First-principles data

- a single Cu adatom on Cu(111) with Ru in a quarter of its top layer: GGA-PBEsol (remark: the added element's arrangement is assumed) d_min(adatom–Cu) at the lowest-energy adsorption site 2.38 Å, zad − z_top(clean) at the lowest-energy site 1.87 Å, q_Bader at the most stable adsorption site 0.09 e, abs(ms) of the adatom from Hirshfeld partitioning, lowest-energy adsorption site 0.00 Bohr magnetons